Q: What does DFT (PBEsol) give for amorphous Ti45Si30N25 (melt-quenched) (remark: a learned potential made the glass)?
A: The representative N-to-nearest-N distance is 2.70 Å, the representative nearest-Si distance for N atoms is 3.04 Å, the representative nearest-Ti distance for N atoms is 1.97 Å, the representative Si-to-nearest-Si distance is 2.43 Å, the representative nearest-Ti distance for Si atoms is 2.54 Å and the representative Ti-to-nearest-Ti distance is 2.80 Å.